Simulation summary

When a Zn atom (neighbours O at 1.93, 2.03, 2.03 and 2.05 Å; nearest metal Ga at 2.73 Å; 4.69 Å from the defect) at an O vacancy (charge +1; the missing O was bonded to 1 In, 1 Ga and 2 Zn; nearest metals Ga at 1.6 Å, Zn at 1.8 Å, In at 2.6 Å, Zn at 2.8 Å and Ga at 3.4 Å) in amorphous phase of In-Ga-Zn-O with 1:3:2 cation stoichiometry is calculated with r2SCAN (remark: a learned potential made the glass; this form is never the stable one in HSE06), the local s spin magnetization inside the PAW sphere is 0.003 electrons, the np↑ − np↓ within the atomic PAW sphere is 0.003 electrons and the d-projected spin population within the atomic PAW sphere is 0.003 electrons.
When a Zn atom (neighbours O at 1.92, 1.92, 2.01 and 2.14 Å; H at 1.86 Å; nearest metal Ga at 2.88 Å; 1.86 Å from the defect) at interstitial H (charge 0; as H on metal; nearest metals Zn at 1.9 Å, Ga at 1.9 Å, Ga at 2.2 Å, Ga at 2.9 Å and Zn at 2.9 Å) in amorphous Ga-Zn-O with Ga:Zn = 5:1 is calculated with HSE06 on r2SCAN geometries (remark: a learned potential made the glass; this form is never the stable one in HSE06), the local s spin magnetization inside the PAW sphere is -0.005 electrons, the np↑ − np↓ within the atomic PAW sphere is -0.001 electrons and the d-projected spin population within the atomic PAW sphere is 0.034 electrons.